crystal & case & method & remark & energy of the segregated solute minus that of the solute on a substitutional site in bulk TiN [eV] \\
\hline
Si substituting for Ti at the Σ5 (310)[001] symmetric tilt grain boundary in rock-salt TiN & substituting for Ti 2.1 Å from the boundary plane, one solute atom per 0.57 nm² & r2SCAN & not checked against measurements & -0.46 \\